DFT results

Measurements on undoped RbCaF3 (Pm-3m) find a band gap of 10.9 eV. DFT-r2SCAN gives a strontium-on-rubidium substitution (Sr_{Rb}) in tetragonal rubidium calcium fluoride (RbCaF₃) [P4/mbm] (on 1 of 6 sublattice sites) a calculated max. energy gap near EF of 7.144 eV and a calculated HOMO-LUMO gap of 0.000 eV.
r2SCAN+SOC gives tetragonal Pb₈Te [I4/mmm] a mean density of states in a window of roughly ±0.2 eV centred on EF of 0.563 states/eV per atom.
DFT-HSE06 predicts that the neutral gallium vacancy (V_{Ga}) in tetragonal Ti₃Pt₂Ga [P4/mmm] (24 atoms per supercell) has a mean density of states in a window of roughly ±0.4 eV centred on EF of 0.727 states/eV per atom.
MGGAC predicts that an arsenic-on-tin substitution (As_{Sn}) in tetragonal SrIr₂SnSb [P4/nmm] (x_As = 12.5%) has a mean density of states in a window of roughly ±0.4 eV centred on EF of 0.533 states/eV per atom.
PET-OMAD-S (machine-learned potential) predicts that ZrCuGa [F-43m] has a mean atomic volume of 17 A^3/atom.
AM05 predicts that Rb2RuCl4Br2 [I4/mmm] has an enthalpy of formation of -1.3 eV per atom.
DFT-r2SCAN predicts that a niobium-on-hafnium substitution (Nb_{Hf}) in orthorhombic ScHfZr₆ [Amm2] (on 1 of 4 sublattice sites) has a substitutional energy of 0.5 eV.
DFT-r2SCAN predicts that the (100) surface of Hg2SeTe [P-4m2] (20.2 Å film) has an electron affinity of 5.0 eV.
DFT-HSE06 gives rhombohedral AlBAs₂ (112̄0) [R3m] (9.2-Å-thick slab) an IP of 5.5 eV.
DFT-HSE06 gives monoclinic BiGaO₃ (001) [P2₁/c] (11.3-Å-thick slab) a surface energy γ of 0.4 J m⁻².
DFT-PBEsol gives a lithium-on-zinc substitution (Li_{Zn}) (4-fold site) in orthorhombic Zn₂VO₄ [Imma] (on 1 of 8 sublattice sites) a substitutional energy of -1.5 eV.
DFT-PBEsol gives the neutral nitrogen vacancy (V_{N}) (site 4 of 8) in trigonal ScInAl₆N₈ [P3m1] (48 atoms per supercell) (remark: doubtful) a total spin moment ms of the cell of 0.125 μB and a largest local spin magnetic moment μ_spin of 0.006 μB.